{"formula": "bare β-Si3N4(0001)", "case": "Cl atom (bonded to Ta; Cl-Ta 2.22 Å) of intact adsorbed TaCl5, coverage 0.67 per nm²", "xc": "r²SCAN on r²SCAN+rVV10 geometries", "remark": "the surface is metastable, as it has a lower form; partly dissociated, with a bond stretched by over 18%", "Bader charge on Cl in the ground state [e]": -0.40}
{"formula": "0.25 ML O(hcp)/Ru(0001)-(2×2)", "case": "Cl atom (bonded to W, and to Ru of the surface) of intact adsorbed WOCl4, at a coverage of 0.99/nm²", "xc": "r²SCAN on r²SCAN+rVV10 geometries", "remark": "at best metastable, as a reacted form is lower", "Bader charge on Cl in the ground state [e]": -0.54, "Q_Bader of Cl (final state, incl. core-hole charge) [e]": 0.00, "increase in the adsorbate's Bader electron population with the core hole (an overestimate of the charge transfer)": 0.61}